Crystal, Space group, Case, Method, Remark, Result
PdAuSn2, -, "(10-10) film, about 15 Å thick, with Bi for the outermost Sn", DFT-PBE, doubtful, D(E) averaged from about 0.2 eV below to about 0.2 eV above E_F 0.511 states/eV per atom
EuZn3, Fm-3m, "(110) surface plane, film thickness 7.0 Å", DFT-PBEsol, doubtful, D(E) averaged from about 0.2 eV below to about 0.2 eV above E_F 1.092 states/eV per atom; spin polarization near the Fermi level 37.34 %
HfVN2, P-6m2, -, DFT-PBEsol, -, D(E) averaged from about 0.2 eV below to about 0.2 eV above E_F 0.444 states/eV per atom; average v_F 3.258 10⁵ m/s
Lu2Al2GeSi, Imm2, "(100) surface plane, film thickness 7.9 Å", RPBE+D3, -, D(E) averaged from about 0.2 eV below to about 0.2 eV above E_F 0.442 states/eV per atom
Mn2CoNi, P4/mmm, "(110) surface, 8.1 Å film", DFT-PBEsol, doubtful, D(E) averaged from about 0.2 eV below to about 0.2 eV above E_F 1.139 states/eV per atom
Hf, P6/mmm, "(0001) surface, 16.2 Å film", DFT (LDA), -, D(E) averaged from about 0.2 eV below to about 0.2 eV above E_F 0.769 states/eV per atom
Ce2NAs, R-3m, "(11-20) surface plane, film thickness 7.5 Å", DFT-PBEsol, doubtful, D(E) averaged from about 0.2 eV below to about 0.2 eV above E_F 2.970 states/eV per atom
ordered W0.5Mo0.5, Cmmm, "(010) surface plane, film thickness 6.7 Å", DFT-PBEsol, -, D(E) averaged from about 0.2 eV below to about 0.2 eV above E_F 0.926 states/eV per atom